Task: estimate the r²SCAN result for V13O16 in I-43m.
Answer: energy gain of the FM state over the most stable alternative spin configuration -222 meV per magnetic atom

Task: estimate the r²SCAN result for rhombohedral Zr2TiVN4 in R-3m.
Answer: energy gain of the FM state over the most stable alternative spin configuration -223 meV per magnetic atom